| crystal | space group | functional | calculated band gap [eV] |
|---|---|---|---|
| Cs3IrF6 | P-1, triclinic | HSE | 4.38 |